Calculated properties

Formula, Space group, System, Method, Remark, Result
H/Ge(110) (H-capped everywhere but the reacting site), -, "band of the antisymmetric deformation of SiH3 bonded to Si (2 modes per cell) at the reacting site after the step Si2H6(g) → Si2H5* + H* (at two bonded surface atoms (bare Ge and bare Ge)), slab model with a cell area of 1.4 nm²", DFT (PBEsol), the product may have lower forms, harmonic band position averaged over modes with intensities as weights 879 1/cm
N_O in amorphous In-Ga-Zn-O (In:Ga:Zn = 10:1:1), -, in place of an O atom that had two Ga neighbors at 1.84 and 1.86 Å and one Zn neighbor at 1.94 Å, DD-PBE0, "a learned potential made the glass; not checked against measurements, and a related check on crystals missed; a single hole may be bound too weakly; one site in one model; includes a lasting rearrangement of the glass", effective Hubbard correlation energy U of the defect 0.05 eV
Ca1 Pb1 Pd1, #189, structure optimized with r2SCAN, LAK + Boltzmann transport with a constant mean free path, the same calculation in r2SCAN missed its lab check, apparent carrier density 1/(e·abs(⟨RH⟩)) at 295 K 1.29 ×10²² cm⁻³; Hall mobility per nanometre of carrier mean free path (T = 295 K) 2.33 cm2/V·s
Ga2 Zr1, #65, "r2SCAN-relaxed structure, a < c < b", PBEsol + Boltzmann transport with a constant mean free path, not checked against measurements, "transverse ordinary magnetoresistance Δρ/ρ0 (three-axis mean, B × mean free path = 100 T·nm) 2.4 %; transverse ordinary magnetoresistance Δρ/ρ0 (three-axis mean, B × mean free path = 1000 T·nm) 54 %; three-axis-averaged longitudinal orbital magnetoresistance at Bλ = 100 T·nm 1.1 %; three-axis-averaged longitudinal orbital magnetoresistance at Bλ = 1000 T·nm 18 %"